With RPBE, we obtain for Hf2ZrScSi2Ge2 (space group Pm, no. 6) a DOS near E_F (about ±0.4 eV) of 0.385 states/eV per atom.

Calculations on CrMn3Te4 (space group P-3m1, no. 164) with SevenNet-0 (machine-learned potential) (remark: not the ground state) yield a V/N of 22.6 Å^3/atom.

Calculations on the (100) surface of CuSn4AuBi4 (space group C2) (13.2 Å film) with GGA-PBE yield a surface energy σ of 0.33 J/m².

With PBEsol+U, we obtain for a (100)-oriented Zn3S2Se surface (space group Imm2, no. 44) (film thickness 9.6 Å) an ionization energy of 6.16 eV.

With GGA-PBEsol, we obtain for Ni2AgSn (space group Fm-3m, no. 225) a DOS near E_F (about ±0.2 eV) of 0.551 states/eV per atom and a mean Fermi velocity ⟨v_F⟩ of 6.293 10⁵ m/s.

With HSE06@PBE, we obtain for a (010)-oriented Cd3SeTe2 surface (space group Imm2, no. 44) (film thickness 6.7 Å) a calculated E_gap of 2.19 eV.

Calculations on ordered Mg0.5Cd0.5Cu2 (space group I-4m2, no. 119) with r²SCAN yield a V/N of 14.2 Å^3/atom.

With GGA-PBE, we obtain for a (001)-oriented CoP2 surface (space group P21/c, no. 14) (film thickness 10.2 Å) a mean nearest-neighbor separation of 2.174 Å, a film thickness t from the outermost nuclear positions of 8.204 Å and a minimum nearest-neighbour distance of 2.136 Å.